When the elementary step cyclo[C(CHCH3)CHCH(O)CHCHCH]* + O* -> cyclo[C(CHCH2)CHCH(O)CHCHCH]* + OH* on the Mo(111) surface is calculated with optB88-vdW//rev-vdW-DF2 (remark: the same calculation in rev-vdW-DF2 missed its lab check), the activation energy Ea (reference: reactants adsorbed separately) is 0.94 eV.

When the conversion of TaNBr3* + H* to TaNBr2* + HBr* on the N termination of ε-TaN(10-11) is calculated with optB88-vdW//rev-vdW-DF2 (remark: the same calculation in rev-vdW-DF2 missed its lab check; only an estimate, as no saddle converged), the activation energy Ea (reference: reactants adsorbed separately) is 2.44 eV.